Computed values

MnPt3O4 in Pm-3n by r²SCAN+U, with independent particles → k_film(365 nm) 1.38, refractive index n of the film at 365 nm 2.74
KCuO2 in Cmcm by r²SCAN+U → ρ 2.86 g/cm^3, formation energy ΔEcp relative to the most competing phases 78 meV per atom
AgCuMgAlSe4 in I-4 by r²SCAN+rVV10 → bulk modulus K 62 GPa
Li2NiSi in F-43m, compare: mixture by PBEsol against the same mixture relaxed again → formation energy with respect to competing phases (PBEsol) 36 meV per atom